First-principles data

DFT-LDA gives the (101) face of CaPd$_{4}$Sn$_{2}$ in I4/mcm (8.7 Å film) (remark: doubtful: it includes the strain energy of another functional's geometry) a γ$_{surf}$ of 1.45 J m⁻². DFT (PBEsol) predicts that the (100) surface of Ga3Al2As5 in I-4m2 (8.0 Å film) has a γ$_{surf}$ of 0.74 J m⁻².